TiV₃Al₂C₂ in P3m1, no. 156, (11-20) surface plane, film 4.4 angstroms in thickness | r2SCAN meta-GGA | theoretical electronic band gap: 0.0 eV
ordered GeS₀.₅Te₀.₅ in Cm, no. 8, (010) surface plane, film 4.0 angstroms in thickness | HSE06@PBE | ionization energy: 5.4 eV
stishovite (SiO₂), F_O center, dopant: F, 25% | DFT (PBE) (remark: doubtful) | total magnetic moment per cell: 0.200 μB | largest atomic spin magnetic moment: 0.055 μB
CoNiP₂ in Pmma, no. 51 | DFT-LDA | heat of formation: -0.5 eV per atom